Simulation summary

* CaBiO3 (P2_1/c, No. 14): HSE06 + spin-orbit coupling intrinsic Seebeck coefficient along the direction of highest electrical conductivity at 900 K -63 μV K⁻¹, intrinsic Seebeck coefficient along the second most conductive axis at 900 K -298 μV K⁻¹, S (undoped, third-best conducting axis, 900 K) -723 μV K⁻¹
* Rb5Au3O2 (Pbam, No. 55): r2SCAN+rVV10 1D u_rms(Rb) at 298 K 0.164 Å, 1D u_rms(Au) at 298 K 0.165 Å, 1D u_rms(O) at 298 K 0.124 Å